K(110) in contact with MgO(001) was studied in r2SCAN+rVV10 with HSE06 band edges, where its n-type Schottky barrier height equals 2.44 eV.

Within r2SCAN with HSE06 band edges, the NiP/Si(110) interface (remark: this method failed its lab check) is found to have an n-type Schottky barrier height of 0.52 eV and a p-type Schottky barrier height of 0.60 eV.